DFT results

vdW-DF2 gives tetragonal FePtAgCu (I-4m2) a density of states within about 0.2 eV of the Fermi energy of 0.828 states/eV per atom, an average band velocity magnitude at E$_F$ of 2.625 10⁵ m/s, a spin polarisation of the electronic states near the Fermi level of -66.12 % and a maximum atom-resolved spin moment of 3.009 Bohr magnetons.
WC gives cubic TiNiAgAl (F-43m) a density of states within about 0.2 eV of the Fermi energy of 0.573 states/eV per atom and an average band velocity magnitude at E$_F$ of 2.211 10⁵ m/s.
MVS predicts that PdHg2Zn2 (R-3m) has a density of states within about 0.2 eV of the Fermi energy of 0.259 states/eV per atom.
r2SCAN predicts that tetragonal Nb$_2$Co$_3$Al (P4/mmm) (under biaxial strain of +4.5% in the (110) plane, other dimensions fixed) has a density of states within about 0.2 eV of the Fermi energy of 0.910 states/eV per atom, a strain energy of 67.50 meV per atom and an avg. in-plane stress (+ = tension) of 16.97 GPa.
r2SCAN predicts that trigonal TlPtBiO$_6$ (P312) (+1.6% equibiaxial strain in (10-10)) has a density of states within about 0.2 eV of the Fermi energy of 0.168 states/eV per atom, a strain energy of 3.675 meV per atom and an avg. in-plane stress (+ = tension) of 2.947 GPa.
r2SCAN predicts that tetragonal ErAuAg (I4mm) has a density of states within about 0.2 eV of the Fermi energy of 1.603 states/eV per atom, an average band velocity magnitude at E$_F$ of 1.396 10⁵ m/s, a spin polarisation of the electronic states near the Fermi level of -79.80 % and a maximum atom-resolved spin moment of 2.798 Bohr magnetons.
WC gives hexagonal Hf$_4$InC$_2$Sb (P-6m2) (external pressure of 7.5 GPa) (remark: doubtful: the average over energy may be far from the value at the Fermi level itself, and can even change the other way) a density of states within about 0.2 eV of the Fermi energy of 0.332 states/eV per atom.
r2SCAN predicts that tetragonal TaFe$_6$Ga (P4/mmm) (uniaxial [001] strain of +1.5%) has a density of states within about 0.2 eV of the Fermi energy of 0.451 states/eV per atom, a spin polarisation of the electronic states near the Fermi level of -51.87 % and a maximum atom-resolved spin moment of 2.386 Bohr magnetons.
MS-B86bl predicts that monoclinic Ca$_2$La$_2$Pd$_2$CuAg (Cm) (external pressure of 1 GPa) has a density of states within about 0.2 eV of the Fermi energy of 0.666 states/eV per atom.
PBEsol predicts that tetragonal CdSc$_2$Ni (P4/mmm) has a density of states within about 0.2 eV of the Fermi energy of 0.716 states/eV per atom and an average band velocity magnitude at E$_F$ of 4.233 10⁵ m/s.
v2-sregTM predicts that rhombohedral YPd$_4$Cu$_2$Si (R-3m) (+0.75% equibiaxial strain in (0001)) has a density of states within about 0.2 eV of the Fermi energy of 0.475 states/eV per atom.
vdW-DF-cx gives tetragonal Nb$_3$Ni$_4$ (I4/mmm) a density of states within about 0.2 eV of the Fermi energy of 0.701 states/eV per atom.
LDA gives Ti2CoPd (P4/mmm) a density of states within about 0.2 eV of the Fermi energy of 1.232 states/eV per atom and an average band velocity magnitude at E$_F$ of 2.209 10⁵ m/s.
HSE06 predicts that hexagonal WRh$_3$ (P6$_3$/mmc) has a density of states within about 0.2 eV of the Fermi energy of 0.474 states/eV per atom.
N12 gives V2ZrCo3 (P4/mmm) a density of states within about 0.2 eV of the Fermi energy of 1.106 states/eV per atom, a spin polarisation of the electronic states near the Fermi level of 22.21 %, a maximum atom-resolved spin moment of 1.065 Bohr magnetons, an E$_{MCA}$ (positive: easy axis, negative: easy plane) of -0.014 meV per atom, a MAE density (easy axis if positive) of -0.179 MJ/m³ and an orbital part of the moment on the most strongly magnetic element of 0.017 Bohr magnetons.
r2SCAN predicts that hexagonal Nb$_6$CuP$_2$ (P-62m) has a density of states within about 0.2 eV of the Fermi energy of 0.779 states/eV per atom, a C11 of 147.0 GPa, a C12 of 323.3 GPa, a C13 of 143.8 GPa, a C33 of 291.6 GPa and a C44 of 91.25 GPa.
r2SCAN predicts that trigonal Co$_3$CuAl$_4$ (P3m1) has a density of states within about 0.2 eV of the Fermi energy of 0.414 states/eV per atom, a spin polarisation of the electronic states near the Fermi level of -27.20 % and a maximum atom-resolved spin moment of 1.835 Bohr magnetons.
WC predicts that Mn3Co4Pb (P4/mmm) has a density of states within about 0.2 eV of the Fermi energy of 0.811 states/eV per atom, a spin polarisation of the electronic states near the Fermi level of 74.05 % and a maximum atom-resolved spin moment of 3.201 Bohr magnetons.
OFR2 predicts that WNi4 (I4/m) (-1.5% biaxial strain in the (110) plane) has a density of states within about 0.2 eV of the Fermi energy of 0.889 states/eV per atom.
r2SCAN gives orthorhombic Y$_3$AgPd$_2$Si$_2$Ge (Amm2) (uniaxial [100] strain of +2%) a density of states within about 0.2 eV of the Fermi energy of 0.537 states/eV per atom, a strain energy of 2.246 meV per atom and a uniaxial stress (+ tensile, − compressive) of 1.827 GPa.
SCAN+rVV10 gives NiAgPd2In2 (P3m1) a density of states within about 0.2 eV of the Fermi energy of 0.419 states/eV per atom.
HSE03 gives tetragonal Sc$_2$TiAs$_3$ (I4/mmm) a density of states within about 0.2 eV of the Fermi energy of 0.311 states/eV per atom.
r2SCAN predicts that Mn2Ir2Co2GaSi (P-4m2) (+0.75% biaxial strain in the (001) plane) has a density of states within about 0.2 eV of the Fermi energy of 0.331 states/eV per atom, a spin polarisation of the electronic states near the Fermi level of 71.60 % and a maximum atom-resolved spin moment of 3.477 Bohr magnetons.
WC predicts that hexagonal Mn (P6$_3$/mmc) (at 10 GPa, starting from the P63/mmc structure) has a density of states within about 0.2 eV of the Fermi energy of 1.284 states/eV per atom.
PBEsol predicts that cubic MgZr$_3$As (Pm-3m) has a density of states within about 0.2 eV of the Fermi energy of 0.746 states/eV per atom, an arithmetic mean of the Voigt and Reuss shear moduli of 40.95 GPa, an E$_{Hill}$ of 107.0 GPa, a C11 of 233.7 GPa, a C12 of 21.47 GPa and a C44 of 18.88 GPa.
vdW-DF-C09 predicts that L12 VRh$_3$ (under biaxial strain of +1.6% in the (001) plane, other dimensions fixed) (remark: doubtful: the average over energy may be far from the value at the Fermi level itself, and can even change the other way) has a density of states within about 0.2 eV of the Fermi energy of 0.625 states/eV per atom.
HSE06 gives orthorhombic TiMnIrPt (Pmmm) (constrained to the TiMnCoPt lattice) a density of states within about 0.2 eV of the Fermi energy of 0.265 states/eV per atom, a spin polarisation of the electronic states near the Fermi level of -61.33 % and a maximum atom-resolved spin moment of 3.924 Bohr magnetons.
r2SCAN predicts that rhombohedral Ti$_2$NiAl$_3$ (R-3m) (constrained to the Hf$_2$NiAl$_3$ lattice) has a density of states within about 0.2 eV of the Fermi energy of 0.569 states/eV per atom, a spin polarisation of the electronic states near the Fermi level of -17.21 %, an arithmetic mean of the Voigt and Reuss shear moduli of 74.72 GPa, an E$_{Hill}$ of 176.7 GPa, a C11 of 199.5 GPa and a C12 of 43.31 GPa.
HSE06 gives tetragonal Nb$_3$Pt$_5$ (P4/mmm) a density of states within about 0.2 eV of the Fermi energy of 0.462 states/eV per atom.
AM05 gives tetragonal Zr$_6$WPd (I4/mmm) a density of states within about 0.2 eV of the Fermi energy of 1.207 states/eV per atom.
vdW-DF2 gives orthorhombic Ti$_5$Nb (Amm2) a density of states within about 0.2 eV of the Fermi energy of 1.368 states/eV per atom.
LDA predicts that tetragonal CuO (P4$_2$/mmc) has a density of states within about 0.2 eV of the Fermi energy of 0.553 states/eV per atom and an average band velocity magnitude at E$_F$ of 3.014 10⁵ m/s.